SnSi in P63mc by HSE06 -> energy of formation 0.16 eV/atom
Zr3Te4Se2 in C2/m by r2SCAN+D4 (remark: only rough, in a semimetal) -> ratio of the second-greatest to the greatest of the three principal plasma energies 0.76